1. reaction between adsorbed Al(CH3CH(CH2)CH3)3F and adsorbed RuF4 that produces adsorbed Al(CH3CH(CH2)CH3)2F and adsorbed Ru(CH3CH(CH2)CH3)F4 on RuAl(110) terminated by aluminum and ruthenium: rev-vdW-DF2 (remark: the barrier may be too low, as DFT didn't follow the whole path) dTS(Al-C), breaking bond 2.21 angstrom, forming C-Ru bond distance at the TS 2.46 angstrom, imaginary frequency of the transition state (magnitude, rigid slab) 230 cm⁻¹, Q_ads^TS (Bader, net) -2.61 e, ΔE_ZPE‡ for the forward reaction 0.04 eV
2. the reaction Al(C2H5)2(Cp)* → Al(C2H5)2* + (Cp)* on Al-terminated Ni2Al3(10-11): rev-vdW-DF2 (remark: the barrier may be too low, as DFT didn't follow the whole path) dTS(Al-C), breaking bond 2.74 angstrom, imaginary frequency of the transition state (magnitude, rigid slab) 63 cm⁻¹, Q_ads^TS (Bader, net) -1.81 e, ΔE_ZPE‡ for the forward reaction 0.01 eV